PW91 run on W in Im-3m finished: K0 = 302 GPa; vs observed: bulk modulus 300 GPa (single crystal, from elastic constants)
PBE+D3 run on wurtzite H4NF finished: K0 = 35 GPa
SevenNet-l3i5 (machine-learned potential) run on CoCuGaSb in Pmc21, orthorhombic finished: K0 = 95 GPa
PET-OMat-S (machine-learned potential) run on ordered FeGe0.25Si0.75 in R3, rhombohedral finished: K0 = 196 GPa